Calculated properties

r2SCAN+rVV10 predicts that monoclinic BaSrGe$_{4}$P$_{4}$ (P2/m, no. 10) (remark: doubtful: differences from other cells or methods may come from unequal k-meshes, smearings or other settings) has a highest Gamma-point phonon wavenumber of the calculated cell of 310.6 cm-1.

r²SCAN gives monoclinic tantalum niobium arsenide TaNb$_{3}$As$_{4}$ (C2, no. 5) a highest Gamma-point phonon wavenumber of the calculated cell of 289.1 cm-1 and a mixing energy relative to TaAs and NbAs in the I41md structure of -1.325 meV atom⁻¹.

GAM gives monoclinic KAgC$_{2}$N$_{2}$ (C2/m, no. 12) a highest Gamma-point phonon wavenumber of the calculated cell of 2190 cm-1.

MACE-MPA-0 (machine-learned potential) predicts that MgZn2O3 (Immm) has a highest Gamma-point phonon wavenumber of the calculated cell of 554.5 cm-1.

PET-OMat-S+D3(BJ) (machine-learned potential) predicts that Rb2P5N (Fmmm) has a highest Gamma-point phonon wavenumber of the calculated cell of 1258 cm-1.

SevenNet-0 (machine-learned potential) predicts that orthorhombic V-Ag compound VAg$_{4}$ (Fmmm, no. 69) has a highest Gamma-point phonon wavenumber of the calculated cell of 198.8 cm-1.

r²SCAN gives monoclinic chromium gallium carbide (C2/m, no. 12) (remark: doubtful) a highest Gamma-point phonon wavenumber of the calculated cell of 647.2 cm-1.

vdW-DF3-opt1 gives rhombohedral silver trifluoride (R$\bar{3}$c, no. 167) (on the lattice of CuF3) a highest Gamma-point phonon wavenumber of the calculated cell of 559.3 cm-1.

r²SCAN gives cubic BaSiCl$_{6}$ (Fm$\bar{3}$m, no. 225) a highest Gamma-point phonon wavenumber of the calculated cell of 377.2 cm-1.

r²SCAN gives rhombohedral KScSTe (R3m, no. 160) a highest Gamma-point phonon wavenumber of the calculated cell of 290.8 cm-1.

HSE gives triclinic Na$_{2}$Al$_{2}$Se$_{3}$S (P1, no. 1) a highest Gamma-point phonon wavenumber of the calculated cell of 472.0 cm-1 and a mixing energy relative to NaAlSe$_{2}$ and NaAlS$_{2}$ in the C2/c structure of 1.953 meV atom⁻¹.

MACE-MPA-0 (machine-learned potential) predicts that rhombohedral Ta-Ir-Pt-Al compound TaIrPtAl (R3m, no. 160) (on the lattice of TaIrCoAl) has a highest Gamma-point phonon wavenumber of the calculated cell of 304.9 cm-1.

PET-OMat-S+D3(BJ) (machine-learned potential) predicts that monoclinic zirconia (C2/m, no. 12) has a highest Gamma-point phonon wavenumber of the calculated cell of 803.7 cm-1.

r²SCAN gives monoclinic Ag$_{4}$TeSe (P2$_{1}$, no. 4) a highest Gamma-point phonon wavenumber of the calculated cell of 175.2 cm-1 and a mixing energy relative to Ag$_{2}$Te and Ag$_{2}$Se in the P212121 structure of 4.502 meV atom⁻¹.

SevenNet-l3i5 (machine-learned potential) predicts that Rh5Ni (P4/mmm) has a highest Gamma-point phonon wavenumber of the calculated cell of 294.3 cm-1.

GGA-PBEsol predicts that tetragonal lutetium tantalate (I4$_{1}$/a, no. 88) has a highest Gamma-point phonon wavenumber of the calculated cell of 797.4 cm-1.

r²SCAN gives rhombohedral calcium tantalum oxide Ca$_{3}$Ta$_{2}$O$_{8}$ (R$\bar{3}$m, no. 166) a highest Gamma-point phonon wavenumber of the calculated cell of 923.0 cm-1.

GGA-PBEsol predicts that orthorhombic indium monoselenide (Pnnm, no. 58) (remark: doubtful: it relaxed to a cell whose proportions differ from the given one's by over 8%) has a highest Gamma-point phonon wavenumber of the calculated cell of 224.1 cm-1.

MACE-MPA-0 (machine-learned potential) predicts that monoclinic Pt-Cu-Ga compound Pt$_{3}$Cu$_{2}$Ga (P2/m, no. 10) has a highest Gamma-point phonon wavenumber of the calculated cell of 210.2 cm-1.

HSE predicts that cubic magnesium sulfide (F$\bar{4}$3m, no. 216) has a highest Gamma-point phonon wavenumber of the calculated cell of 344.2 cm-1.

r²SCAN gives triclinic indium bismuth tantalum oxide InBi$_{3}$Ta$_{4}$O$_{16}$ (P1, no. 1) a highest Gamma-point phonon wavenumber of the calculated cell of 898.0 cm-1.

r²SCAN gives RbKTl2BrCl3 (Pm) a highest Gamma-point phonon wavenumber of the calculated cell of 146.5 cm-1 and a mixing energy relative to RbKTl$_{2}$Cl$_{4}$ and RbKTl$_{2}$Br$_{4}$ in the P2/m structure of 1.538 meV atom⁻¹.

GGA-PBEsol gives orthorhombic zinc magnesium oxide ZnMgO$_{2}$ (Pmmn, no. 59) a highest Gamma-point phonon wavenumber of the calculated cell of 527.3 cm-1.

LDA predicts that BaAsO3 (Fm-3m) has a highest Gamma-point phonon wavenumber of the calculated cell of 575.4 cm-1.

r²SCAN predicts that rhombohedral NaCaCdInBr$_{6}$ (R3, no. 146) has a highest Gamma-point phonon wavenumber of the calculated cell of 191.4 cm-1 and a mixing energy relative to NaCa$_{2}$InBr$_{6}$ and NaCd$_{2}$InBr$_{6}$ in the R3 structure of 4.476 meV atom⁻¹.

r²SCAN predicts that tetragonal Cs-Ba-Sr-Bi compound Cs$_{2}$BaSrBi$_{2}$ (P$\bar{4}$m2, no. 115) has a highest Gamma-point phonon wavenumber of the calculated cell of 122.7 cm-1 and a mixing energy relative to CsSrBi and CsBaBi in the P4/nmm structure of 8.076 meV atom⁻¹.

r²SCAN gives Na3VS2Se2 (Cmm2) a highest Gamma-point phonon wavenumber of the calculated cell of 486.2 cm-1.

r²SCAN gives hexagonal sodium peroxide (P$\bar{6}$m2, no. 187) a highest Gamma-point phonon wavenumber of the calculated cell of 775.2 cm-1.

r²SCAN predicts that monoclinic copper scandium tungsten oxide CuScW$_{2}$O$_{8}$ (C2/c, no. 15) has a highest Gamma-point phonon wavenumber of the calculated cell of 873.6 cm-1.

PET-OMAD-S (machine-learned potential) predicts that monoclinic Sr-Ag-Zn compound Sr$_{3}$Ag$_{2}$Zn (P2/m, no. 10) has a highest Gamma-point phonon wavenumber of the calculated cell of 128.9 cm-1.

r²SCAN gives monoclinic rubidium copper chloride RbCuCl$_{2}$ (C2/m, no. 12) a highest Gamma-point phonon wavenumber of the calculated cell of 414.0 cm-1.

HSE gives tetragonal potassium rubidium silver selenide KRbAg$_{2}$Se$_{2}$ (P4mm, no. 99) a highest Gamma-point phonon wavenumber of the calculated cell of 139.4 cm-1 and a mixing energy relative to KAgSe and RbAgSe in the P4/nmm structure of 3.325 meV atom⁻¹.